Simulation summary

1. Cs₄RbCuSb₂ (R3̄m), neutral Cu-on-Sb antisite defect, supercell of 32 atoms: DFT-LDA computed largest energy gap near the Fermi level 0.522 eV, computed ε(lowest unoccupied) − ε(highest occupied) 0.059 eV
2. YS, (001) film, ≈11 Å thick, Y → Gd substitution at the outermost Y sites: DFT (PBEsol) net magnetization 1.73 μB per atom
3. La2PdAl2 (C2/m), (110) surface, 8.4 Å film: r2SCAN meta-GGA surface energy per unit area 1.06 J m⁻²
4. La2RuAlO6 (R-3), (11-20) surface, 8.3 Å film: r2SCAN+D3(BJ)-ATM net magnetization 0.10 μB per atom
5. Y₃Zn₂Ga (P3̄m1): r2SCAN meta-GGA unit-cell parameter a 5.040 Å, lattice constant c 6.184 Å, crystal density 5.703 g/cc, mean NN distance 3.031 Å, smallest interatomic separation 3.011 Å
6. Nb2AsP (Imm2), (010) surface, 15.3 Å film: DFT (PBEsol) density of states N(E) averaged over approximately E_F ± 0.2 eV 0.475 states/eV per atom
7. Fe₄Rh₅Cu (P4/mmm), (101) surface plane, thickness t = 8.8 Å: HISS net magnetization 1.95 μB per atom
8. Hg2Zn3Se2Te3 (R3m): HISS computed smallest valence-to-conduction band gap at the same k-point 1.062 eV
9. ScSeS (P-1), (110) surface, 11.5 Å film: r2SCAN+SOC (remark: doubtful: it includes the strain energy of another functional's geometry) surface energy per unit area 0.66 J m⁻²
10. Ru₅CoAl₆ (Cmmm): HSE06 hybrid DFT (remark: doubtful: it includes the strain energy of another functional's geometry) ΔH_f -0.77 eV atom⁻¹
11. Ni₅SnAs₂ (Immm), (001) surface plane, thickness t = 5.6 Å: WC computed band gap E_g 0.00 eV
12. BaHfAs₂O₈ (P3̄), Bi atom occupying an As lattice site, 25% Bi doping: HSE06 hybrid DFT computed largest energy gap near the Fermi level 3.689 eV, computed ε(lowest unoccupied) − ε(highest occupied) 3.689 eV
13. BaZnCl₄ (Pbcn), neutral native Cl interstitial, pure-element reservoirs, 24-atom supercell: r2SCAN+D4 (remark: doubtful: it includes the strain energy of another functional's geometry) defect formation enthalpy ΔH_f 0.71 eV
14. ordered In₀.₂Ga₀.₈Sb (Imm2), (100) surface plane, thickness t = 4.4 Å: HLE16 electron affinity 4.53 eV
15. HfPt3S3Se5 (Cm), neutral S vacancy (site 3 of 3), 24-atom cell, from the pure elements: PET-OMat-S (machine-learned potential) (remark: doubtful: it includes the strain energy of another functional's geometry) defect formation enthalpy ΔH_f 1.49 eV
16. Hf₃FeRh₂ (P4/mmm), (110) surface plane, thickness t = 8.8 Å: PET-OMat-S (machine-learned potential) surface energy per unit area 1.64 J m⁻²
17. BaCuO₂ (P3₁21), (101̄0) surface plane, thickness t = 11.4 Å: MACE-MPA-0 (machine-learned potential) surface energy per unit area 0.70 J m⁻²
18. NbSn2Se6 (C2/m): r2SCAN+D3(BJ) mean nearest-neighbour (NN) distance of selenium for a coordination number of 3 2.684 Å
19. Sr₂SnO₄ (Cmce), Re atom occupying a Sn lattice site, 1/4 substitution: DFT (PBEsol) total spin magnetic moment of the cell 3 Bohr magnetons
20. Bi2SbTe (R-3m): rev-vdW-DF2 density of states N(E) averaged over approximately E_F ± 0.2 eV 0.659 states/eV per atom, average v_F 9.938 10⁵ m/s
21. PdCuIn₄ (I422), neutral Pd monovacancy, pure-element reservoirs, 24-atom supercell: PET-OMAD-S (machine-learned potential) defect formation enthalpy ΔH_f 1.60 eV
22. Co₂NiAl₃ (P3m1): r2SCAN meta-GGA (remark: doubtful) volume 12.5 Å³ per atom
23. V₃Mo₈ (C2/m), (100) surface plane, thickness t = 9.4 Å: BEEF-vdW (remark: doubtful: it includes the strain energy of another functional's geometry) surface energy per unit area 3.13 J m⁻²
24. V₃Te₂Se₄ (Cm): DFT-LDA density of states N(E) averaged over approximately E_F ± 0.4 eV 0.649 states/eV per atom
25. Pt₂NiCuAl₆ (Cm), Au atom occupying a Pt lattice site (next to 8 Al, 2 Cu and 1 Pt), 1/6 substitution: DFT (PBEsol) density of states N(E) averaged over approximately E_F ± 0.4 eV 0.206 states/eV per atom
26. YAgAl (P6̄m2), (112̄0) surface plane, thickness t = 9.1 Å: r2SCAN meta-GGA (remark: doubtful: the cells may differ in a second way, such as a distortion that only some of them made, so their differences needn't come from the stated change) surface energy per unit area 1.43 J m⁻²
27. Cr3Si-type Mo₃Si, Au atom occupying a Si lattice site, 1/8 substitution: r2SCAN meta-GGA density of states N(E) averaged over approximately E_F ± 0.4 eV 0.471 states/eV per atom
28. MgAg₃ZnGa (P2₁/m), neutral Zn-on-Ga antisite defect, supercell of 36 atoms: r2SCAN meta-GGA density of states N(E) averaged over approximately E_F ± 0.4 eV 0.259 states/eV per atom
29. NaAsS₂ (C2/c), (001) surface plane, thickness t = 13.7 Å: DFT-LDA ionisation energy 5.32 eV
30. Ti₂CrIr (P4/mmm), Mn atom occupying a Cr lattice site, 25% Mn doping: HSE06 hybrid DFT (remark: doubtful) total spin magnetic moment of the cell 2.606 Bohr magnetons, largest atomic spin magnetic moment 2.077 Bohr magnetons
31. Sc₆CoAg₂ (Amm2), Y atom occupying a Sc lattice site (site 2 of 4), 1/18 substitution: r2SCAN meta-GGA (remark: doubtful: the cells may differ in a second way, such as a distortion that only some of them made, so their differences needn't come from the stated change) unit-cell parameter a 3.604 Å, unit-cell parameter b 13.21 Å, lattice constant c 8.037 Å, mean dopant–neighbour distance over the 2 closest atoms 2.895 Å, atomic volume change ΔΩ/Ω_0 1.776 %
32. Fe12Co3Ni (Pm-3m): DFT-LDA density of states N(E) averaged over approximately E_F ± 0.4 eV 1.031 states/eV per atom, DOS spin polarization near E_F -14.06 %, G_H 106.7 GPa, E_Hill 277.0 GPa, highest Γ-point phonon frequency of the simulation cell 334.1 cm^-1, largest atomic spin magnetic moment 2.466 Bohr magnetons